DFT results

compound & symmetry & method & result & experiment \\
\hline
C$_{5}$H$_{6}$OS$_{2}$ & P2$_{1}$/c & r²SCAN+rVV10 & elastic constant C$_{44}$ 9.4 GPa; elastic constant C$_{55}$ 4.6 GPa; elastic constant C$_{66}$ 3.3 GPa; elastic constant C$_{15}$ 1.9 GPa; elastic constant C$_{25}$ 1.7 GPa; elastic constant C$_{35}$ 0.9 GPa & - \\
SrNiPd$_{2}$Ga$_{4}$ & R-3m & DFT (r2SCAN) & average Bader volume per Sr atom 20.5 Å³; average Bader volume per Ni atom 12.6 Å³; average Bader volume per Pd atom 21.0 Å³; average Bader volume per Ga atom 17.1 Å³ & - \\
protactinium & I4/mmm & DFT (r2SCAN) & computed band-gap energy (incl. SOC) 0.00 eV & band gap 0 eV (a metal, no gap) \\
Mg4Ir2GaSi & P-6m2 & DFT (r2SCAN) & position of the reflectivity dip 660 nm; reflectivity at the dip 48 % & - \\
monoclinic Y2FeCoGe2C & Cm & DFT (r2SCAN) & Ge 4s-band center vs. E$_{F}$ (occupied states) -9.18 eV; electron occupation of the 4p subshell per germanium atom 3.1; Ge 4p-band center vs. E$_{F}$ (occupied states) -3.19 eV; electron occupation of the 2p subshell per carbon atom 3.3; C 2p-band center vs. E$_{F}$ (occupied states) -4.02 eV & - \\
SrAgF$_{4}$ & I4$_{1}$/a & r²SCAN shifted to the HSE06 gap & refractive index in the long-wavelength limit 1.63; high-frequency relative permittivity 2.65; refractive index at 589 nm 1.66; long-wavelength birefringence 0.158; optical anisotropy Δn (589 nm) 0.190; Abbe's number 19 & - \\
Sc6P2Te3S & C2/m & DFT (r2SCAN) & ħω_p (intraband, unscreened) 3.16 eV; smallest principal value of unscreened ħω_p 1.95 eV; lowest plasmon excitation energy 17.46 eV; total solar absorptance of an opaque surface 59 %; visible light transmittance of a 10 nm film 47 %; width of the photon-energy range with hyperbolic dispersion 0.52 eV & - \\
Ce$_{2}$CuPuS$_{5}$ & Cmc2$_{1}$ & DFT (r2SCAN) & average volume per atom 22.0 Å^3/atom & - \\
C$_{14}$H$_{14}$O$_{3}$S & P-1 & r²SCAN+rVV10 shifted to the HSE06 gap & refractive index at 589 nm in a direction 26° from the b axis 1.61; refractive index at 589 nm at 26° to the c axis 1.83; refractive index at 589 nm in a direction 38° from the a axis 2.22 & - \\
potassium indium tungstate & P-3m1 & r²SCAN shifted to the HSE06 gap & direct absorption onset at α = 1 μm⁻¹ 6.40 eV; computed optical absorption onset relative to E$_{g}$ 0.12 eV; direct absorption onset at α = 10 μm⁻¹ 6.55 eV; linear absorption coefficient (direct transitions, 589 nm) 0.00 per μm; ideal solar conversion efficiency of a 0.5 micron thick PV cell without phonon-assisted absorption 0.0 % & - \\
RbLiTeO$_{4}$ & I-4 & DFT (r2SCAN) & computed band-gap energy 3.72 eV & - \\
La$_{2}$FePd$_{3}$As$_{4}$ & P-4m2 & DFT (r2SCAN) & N(E$_{F}$) 0.49 per eV per atom & - \\